RPBE ΔSCF on r2SCAN+rVV10 geometries run on adsorbate-free CoSi2(111) cut to expose an intact Si-Co-Si sandwich layer, Se atom (bonded to 2 H, and to Co of the surface) of intact adsorbed H2Se, adsorbed at an areal density of 0.91/nm² (remark: its lab check passed, but had no case like this; its calibration, in a metal, may not carry over; at best metastable, as a reacted form is lower) finished: Se 3d5/2 BE (vs. E_F, one-point calibration to experiment) = 55.93 eV